First-principles data

Within LDA, ordered Sc0.75In0.25N (space group Pmmm) is found to have a volume of 11 Å³/atom.
Hf2RuZn (space group P4/mmm) was studied in r²SCAN+rVV10, where its volume equals 17 Å³/atom.